Computed values

PBEsol predicts that NaBaLaBr$_6$ (P3, No. 143) (+1% biaxial strain in the (0001) plane) (remark: doubtful) has a harmonic average of the effective mass of holes over crystal directions of 0.836 mₑ.

rev-vdW-DF2 predicts that 2H-WTe2 (P63/mmc) (at 4 GPa) (remark: doubtful) has a harmonic average of the effective mass of holes over crystal directions of 1.213 mₑ.